{"formula": "tetragonal YPd5Al2", "sg": "I4/mmm, no. 139", "xc": "DFT (r2SCAN)", "interband ε2 (3 eV)": 17, "interband ε2 (5 eV)": 6.7}
{"formula": "CaIn(BO3)2", "sg": "R-3", "xc": "DFT (r2SCAN)", "interband ε2 (0.5 eV)": 0.96, "interband ε2 (0.75 eV)": 1.6, "interband ε2 (1 eV)": 2.1, "interband ε2 (1.25 eV)": 1.4, "interband ε2 (1.5 eV)": 1.4, "interband ε2 (2 eV)": 1.2}
{"formula": "tetragonal Sr2Cu4ZnSi3", "sg": "P-4m2, no. 115", "xc": "DFT (r2SCAN)", "interband ε2 (3 eV)": 7.0, "interband ε2 (5 eV)": 7.0}
{"formula": "tetragonal Pa2InSb3", "sg": "P-4m2, no. 115", "xc": "r2SCAN+rVV10", "interband ε2 (0.5 eV)": 93, "interband ε2 (0.75 eV)": 35, "interband ε2 (1 eV)": 22, "interband ε2 (1.25 eV)": 20, "interband ε2 (1.5 eV)": 25, "interband ε2 (2 eV)": 24}
{"formula": "orthorhombic CeSi", "sg": "Pnma, no. 62", "xc": "DFT (r2SCAN)", "interband ε2 (0.5 eV)": 42, "interband ε2 (0.75 eV)": 33, "interband ε2 (1 eV)": 25, "interband ε2 (1.25 eV)": 21, "interband ε2 (1.5 eV)": 17, "interband ε2 (2 eV)": 15}
{"formula": "orthorhombic DyOsB2", "sg": "Pnma, no. 62", "xc": "DFT (r2SCAN)", "interband ε2 (3 eV)": 12, "interband ε2 (5 eV)": 10}
{"formula": "Sc8SiAs3Te4", "sg": "R-3m", "xc": "DFT (r2SCAN)", "interband ε2 (3 eV)": 9.4, "interband ε2 (5 eV)": 8.7}
{"formula": "orthorhombic TiNbIrPt", "sg": "Pmmm, no. 47", "xc": "DFT (r2SCAN)", "interband ε2 (0.5 eV)": 48, "interband ε2 (0.75 eV)": 28, "interband ε2 (1 eV)": 17, "interband ε2 (1.25 eV)": 15, "interband ε2 (1.5 eV)": 20, "interband ε2 (2 eV)": 29}
{"formula": "orthorhombic Ta4AlC2", "sg": "Cmcm, no. 63", "xc": "DFT (r2SCAN)", "interband ε2 (3 eV)": 15, "interband ε2 (5 eV)": 11}
{"formula": "orthorhombic Zr5RuRh2", "sg": "Pbam, no. 55", "xc": "DFT (r2SCAN)", "interband ε2 (0.5 eV)": 85, "interband ε2 (0.75 eV)": 63, "interband ε2 (1 eV)": 46, "interband ε2 (1.25 eV)": 43, "interband ε2 (1.5 eV)": 36, "interband ε2 (2 eV)": 25}
{"formula": "VNiRuGa", "sg": "I-4m2", "xc": "DFT (r2SCAN)", "interband ε2 (3 eV)": 26, "interband ε2 (5 eV)": 9.3}
{"formula": "RhPt5Sn2", "sg": "Pbam", "xc": "DFT (r2SCAN)", "interband ε2 (0.5 eV)": 13, "interband ε2 (0.75 eV)": 19, "interband ε2 (1 eV)": 22, "interband ε2 (1.25 eV)": 30, "interband ε2 (1.5 eV)": 35, "interband ε2 (2 eV)": 44}
{"formula": "monoclinic La5Cu2Ag5", "sg": "C2/m, no. 12", "xc": "DFT (r2SCAN)", "interband ε2 (3 eV)": 7.4, "interband ε2 (5 eV)": 4.9}
{"formula": "orthorhombic Co3B", "sg": "Cmcm, no. 63", "xc": "DFT (r2SCAN)", "interband ε2 (3 eV)": 15, "interband ε2 (5 eV)": 7.2}
{"formula": "orthorhombic Ru3RhGa4", "sg": "Pmmm, no. 47", "xc": "DFT (r2SCAN)", "interband ε2 (3 eV)": 12, "interband ε2 (5 eV)": 5.5}
{"formula": "trigonal YSc3Ni8", "sg": "P3m1, no. 156", "xc": "DFT (r2SCAN)", "interband ε2 (0.5 eV)": 109, "interband ε2 (0.75 eV)": 73, "interband ε2 (1 eV)": 44, "interband ε2 (1.25 eV)": 39, "interband ε2 (1.5 eV)": 33, "interband ε2 (2 eV)": 25}